DFT results

Rb₂LiFeF₆ (rubidium lithium iron fluoride) (space group P-3m1, No. 164) / DFT-PBEsol / largest local spin magnetic moment μ_spin 4.048 Bohr magnetons
Cu3Mn4BiO12 (space group Im-3) / PBE+U / largest local spin magnetic moment μ_spin 3.800 Bohr magnetons
CuTiF₆ (copper titanium fluoride) (space group P-1, No. 2), cell parameters taken from CuSnF₆ / DFT-r2SCAN / largest local spin magnetic moment μ_spin 0.806 Bohr magnetons
TmAu (space group Pm-3m), on the lattice of TmHg / PW91 / largest local spin magnetic moment μ_spin 1.310 Bohr magnetons
CdMnAsCl (space group P3m1), on the lattice of CdZnAsCl / rVV10+U / largest local spin magnetic moment μ_spin 4.572 Bohr magnetons
BiMnO₃ (bismuth manganese oxide) (space group R3, No. 146) / DFT-PBE (remark: not the ground state) / largest local spin magnetic moment μ_spin 3.775 Bohr magnetons; vs measured: BiMnO3 (monoclinic perovskite, C2): ordered moment 3.2 μB (for Mn, 20 K, neutron powder diffraction)
CsK₂Ni₂O₄ (cesium potassium nickel oxide) (space group Cmcm, No. 63) / DFT-r2SCAN / largest local spin magnetic moment μ_spin 0.440 Bohr magnetons
MgNi₃O₄ (magnesium nickel oxide) (space group R-3m, No. 166), at a pressure of 3 GPa / DFT-PBEsol / largest local spin magnetic moment μ_spin 1.241 Bohr magnetons
L12 Co₃Ti, at a pressure of 8 GPa / DFT-PBE (remark: doubtful) / largest local spin magnetic moment μ_spin 0.000 Bohr magnetons
MnNiZn₂Te₄ (manganese nickel zinc telluride) (space group Pmm2, No. 25) / DFT-PBEsol (remark: doubtful) / largest local spin magnetic moment μ_spin 3.912 Bohr magnetons
ordered Mg₀.₅Zn₀.₅CoF₅ (space group C2, No. 5) / DFT-PBEsol / largest local spin magnetic moment μ_spin 3.096 Bohr magnetons
Sr₄V₆O₁₃ (strontium vanadium oxide) (space group I-43m, No. 217) / DFT-r2SCAN / largest local spin magnetic moment μ_spin 1.880 Bohr magnetons